Calculated properties

| compound | case | method | interatomic distance between C and the closest of the oxygen atoms neighboring it or its unrelaxed position [angstrom] | C–O bond-stretching force constant (closest O atom among the neighbours of C and of its original site) [eV/Å²] | distance r(C–O) for the 2nd to 3rd nearest of the O atoms adjacent to C or to its site before relaxation [angstrom] | longitudinal force constant between C and each of the 2nd to 3rd nearest O atoms neighboring it or its starting site [eV/Å²] | C–O distance (4th nearest O among the neighbors of C and of its original site) [angstrom] | longitudinal spring constant between carbon and its 4th nearest oxygen atom among the neighbors of its relaxed and initial positions [eV/Å²] |
|---|---|---|---|---|---|---|---|---|
| monoclinic gallium oxide | C dopant on a Ga site ($\mathrm{C_{Ga}}$), tetrahedral Ga site, +1 charge state, off-center C | DFT-PBEsol | 1.29 | 32.6 | 1.32 | 26.1 | 2.56 | -1.7 |